Simulation summary

Q: What does HISS give for a (10-10) slab of Ba-Rh-In compound BaRh2In in P63/mmc (4.0 Å film)?
A: The vacuum work function is 2.5 eV.

Task: estimate the LDA result for a (100) slab of ytterbium copper silicide (YbCu2Si2) in I4/mmm (7.8 Å film) (remark: doubtful: it includes the strain energy of another functional's geometry).
Answer: specific surface energy 1.6 J m-2

Task: estimate the r2SCAN+SOC result for a (11-20) slab of scandium indium sulfide (Sc2In2S) in R-3m (7.0 Å film).
Answer: specific surface energy 0.9 J m-2

Task: estimate the MACE-MPA-0 (machine-learned potential) result for a neutral iridium-on-manganese antisite defect in Hf-Mn-Ir compound Hf3MnIr2 in P4/mmm (24-atom cell, from the pure elements).
Answer: E_f -1.1 eV